CaZn<sub>2</sub>In (P4/mmm) by DFT (r2SCAN) → ρλ product along [001] 7.101 10⁻¹⁶ Ω m²
Mg<sub>3</sub>TaPd<sub>4</sub> (P4/mmm) by PET-OMat-S (machine-learned potential) → bulk elastic modulus 107 GPa
CaMgAu<sub>2</sub> (P4/mmm) by OFR2 → DOS within ~0.4 eV of E<sub>F</sub> 0.385 states/eV per atom
Mg<sub>3</sub>ZnSe<sub>3</sub>Te (Pm) by r²SCAN+SOC → ΔH<sub>f</sub> -1.21 eV atom⁻¹
AgCuAl<sub>6</sub> (P4/mmm) by DFT (PBEsol) → lowest Γ-point phonon frequency excluding acoustic modes (imaginary reported as negative) 81.79 1/cm, phonon-limited basal-plane resistivity at 300 K 6.933 μΩ-cm, phonon-limited electrical resistivity ρ<sub>c</sub> at 300 K 6.216 μΩ-cm, electron-phonon coupling constant λ 0.530, electron mean free path at 300 K 10.41 nm
TiNbAu (P4/nmm) by DFT (PBEsol) (remark: without LO-TO splitting) → highest optical phonon frequency at Γ 249 1/cm
AgZnIn<sub>2</sub> (Amm2) by optB88-vdW → DOS within ~0.2 eV of E<sub>F</sub> 0.335 states/eV per atom, average v<sub>F</sub> 11.10 10⁵ m/s
MgBeZnTe<sub>3</sub> (P3m1) by HSE12s (remark: doubtful) → m<sub>e</sub>* 0.40 m₀